DFT-r2SCAN gives w-AlN:In with In at 16.7% of cation sites ((0001) film at -1% biaxial strain, one quasi-random Al40In8N48 cell, lowest unconstrained path found for polarization reversal in 48 formula units) (remark: not checked against measurements) a polarisation switching barrier of 96.9 meV per formula unit. DFT (LDA) predicts that wurtzite Al0.83Sc0.17N with Ga on 33.3% of the cation sites (stress-free, one quasi-random Al24Ga16Sc8N48 cell, uniform polarization reversal through the layered hexagonal structure) (remark: not checked against measurements) has a polarisation switching barrier of 216.0 meV per formula unit and an energy difference between the reversed and initial states at fixed dopant positions of 1.7 meV per formula unit. HSE06 on r2SCAN+rVV10 geometries predicts that gadolinium-doped ZrO₂ in the polar Pca2_1 phase, Gd on 6.25% of cation sites with compensating V_O on 1.56% of O sites ((111) film at 0% biaxial strain, one quasi-random Zr30Gd2O63 cell, lowest unconstrained path found for polarization reversal in 32 formula units) (remark: not checked against measurements) has a polarisation switching barrier of 15.5 meV per formula unit. HSE06 on r2SCAN+rVV10 geometries gives barium-doped ZrO₂ in the polar Pca2_1 phase, Ba on 3.12% of cation sites with compensating V_O on 1.56% of O sites ((001) film at +2% biaxial strain, one quasi-random Zr31BaO63 cell, uniform polarization reversal with oxygen crossing the cation planes, through Pbcm) (remark: not checked against measurements) a polarisation switching barrier of 174.2 meV per formula unit. DFT-r2SCAN gives polar orthorhombic (Pca21) HfO2 with Nb on 3.12% of the cation sites and N on 1.56% of the anion sites (stress-free, one quasi-random Hf31NbO63N cell, lowest unconstrained path found for polarization reversal in 32 formula units) (remark: not checked against measurements) a polarisation switching barrier of 65.0 meV per formula unit. DFT-PBEsol predicts that polar orthorhombic (Pca21) ZrO2 with Sc on 6.25% of the cation sites and compensating vacancies on 1.56% of the O sites ((111) film at -2% biaxial strain, one quasi-random Zr30Sc2O63 cell, lowest unconstrained path found for polarization reversal in 32 formula units) (remark: not checked against measurements; its saddle is one of uniform reversal) has a polarisation switching barrier of 16.3 meV per formula unit. HSE06 on r2SCAN+rVV10 geometries gives barium-doped HfO₂ in the polar Pca2_1 phase, Ba on 3.12% of cation sites with compensating V_O on 1.56% of O sites ((001) film at +1% biaxial strain, one quasi-random Hf31BaO63 cell, uniform polarization reversal with oxygen crossing the cation planes, through Pbcm) (remark: not checked against measurements) a polarisation switching barrier of 192.0 meV per formula unit. HSE06 on r2SCAN+rVV10 geometries gives w-Al₀.₇₅Sc₀.₂₅N:La with La at 8.33% of cation sites ((0001) film at +3% biaxial strain, one quasi-random Al32Sc12La4N48 cell, lowest unconstrained path found for polarization reversal in 48 formula units) (remark: not checked against measurements) a polarisation switching barrier of 45.5 meV per formula unit.